Within r2SCAN+rVV10 with HSE06 band edges, Fm-3m Au(111) on I4/mmm Sr4As2O(001) (remark: this method failed a lab check: a barrier's change between two metals on one substrate) is found to have an electron barrier of 0.845 eV and a hole barrier of 0.903 eV. F-43m CdS(110) on Immm LiC(112) was studied in r2SCAN+rVV10, where its work of separation equals 0.967 J/m², its shortest distance across equals 2.28 Å and its interface dipole equals 1.01 eV. Within r2SCAN+rVV10 with HSE06 band edges, HfRu(110) [Pm-3m] on top of BAs(110) [F-43m] (remark: this method failed a lab check: a barrier's change between two metals on one substrate) is found to have an electron barrier of 0.881 eV and a hole barrier of 0.873 eV. Ni(111) on WO3(010) (monoclinic tungsten trioxide structure) was studied in r2SCAN+rVV10 with HSE06 band edges, where its electron barrier equals -0.0116 eV. Within DFT-r2SCAN, the AuGa2/InAlAs2(001) contact is found to have an interface energy of 0.530 J/m². Within DFT-r2SCAN, a BeNb/HfO2 gate stack (remark: a learned potential made the glass; this method failed a lab check: effective work function on HfO₂) is found to have an effective work function of 3.61 eV. Within a dielectric-dependent hybrid + spin-orbit coupling, β-AlGaO3/β-Al1.5Ga0.5O3 on β-AlGaO3(−201) is found to have an electron barrier from the first layer into the second of 0.396 eV, a calculated first layer's gap of 6.33 eV and a calculated second layer's gap of 6.93 eV. Within r2SCAN+rVV10, the SrBi2Ta2O9(100) [Cmc2_1]/Cu3TaSe4(100) [P-43m] interface is found to have a shortest distance across of 1.85 Å. Fm-3m Au(111) on C2/c BeP2(110) was studied in r2SCAN+rVV10 with HSE06 band edges (remark: this method failed a lab check: a barrier's change between two metals on one substrate), where its electron barrier equals 0.883 eV and its hole barrier equals 0.665 eV. a HfMn/HfO2 gate stack was studied in r2SCAN with HSE06 band edges (remark: a learned potential made the glass; doubtful), where its hole barrier equals 4.28 eV. Within r2SCAN+rVV10, Pnnm FeSe2(101) on F-43m GaAs(110) is found to have a work of separation of 0.759 J/m², a shortest distance across of 2.40 Å and an interface dipole of 0.0593 eV. Within r2SCAN+rVV10 with HSE06 band edges, Nb2AlC(0001) [P6_3/mmc] on top of Ba4Ta2O9(10-10) [P6_3/m], fit 2 (remark: this method failed a lab check: a barrier's change between two metals on one substrate) is found to have an electron barrier of 2.44 eV and a hole barrier of 3.16 eV. Within r2SCAN+rVV10, 1L ZrS2/Zn(0001) is found to have a unrelaxed work of separation of 0.511 J/m², a spacing of 2.89 Å, a work function of the contact of 4.48 eV and a change of vacuum level on adding the sheet of 0.808 eV. Within r2SCAN+rVV10, the Hf(0001) [P6_3/mmc]/Pd4S(100) [P-42_1c] interface is found to have a work of separation of 5.12 J/m², a shortest distance across of 2.57 Å and a contact potential of -0.253 eV. a BaO(100) [Fm-3m]/ZnGeAs2(110) [I-42d] stack, fit 2 was studied in r2SCAN+rVV10 with HSE06 band edges, where its valence offset (film less substrate) equals -0.0485 eV and its conduction offset (film less substrate) equals 2.16 eV. β-Al0.25Ga1.75O3/β-Ga2O3 on β-Al0.5In0.25Ga1.25O3(010) was studied in a dielectric-dependent hybrid + spin-orbit coupling, where its electron barrier from the first layer into the second equals -0.225 eV, its calculated first layer's gap equals 5.19 eV and its calculated second layer's gap equals 4.99 eV. Within r2SCAN+rVV10, Pnnm NiSb2(010) on Pnma PtSi(011) is found to have a work of separation of 1.47 J/m², a shortest distance across of 2.22 Å and a contact potential of -0.226 eV. Within r2SCAN+rVV10, F-43m BP(110) on Fm-3m K2Pt(110) is found to have a work of separation of 1.28 J/m², a shortest distance across of 2.12 Å and an interface dipole of 3.04 eV. Fm-3m Au(111) on P63/mmc Al5C3N(0001) was studied in r2SCAN+rVV10, where its shortest distance across equals 2.51 Å and its interface dipole equals 1.40 eV. Within r2SCAN+rVV10 with HSE06 band edges, 1L GeSe/Al(100) (remark: this method failed a lab check: a barrier's change between two contacts, against spectra) is found to have an electron barrier of 0.784 eV and a hole barrier of 1.09 eV. a W(110) coating on La2SiO5(−101) was studied in r2SCAN+rVV10 with HSE06 band edges, where its electron barrier equals 2.40 eV. Within dielectric-dependent PBE0, the Sc0.6Sn0.4O1.7/4H-SiC interface (remark: a learned potential made the glass) is found to have a calculated insulator gap of 4.64 eV. the Rh2P(110) [Fm-3m]/RbCaF3(110) [Pm-3m] interface was studied in r2SCAN+rVV10, where its shortest distance across equals 2.27 Å and its interface dipole equals 0.786 eV. Pnma BaBr2(100) on Ia-3 In2O3(110), fit 2 was studied in r2SCAN+rVV10 with HSE06 band edges, where its valence offset (film less substrate) equals 0.532 eV and its conduction offset (film less substrate) equals 3.12 eV.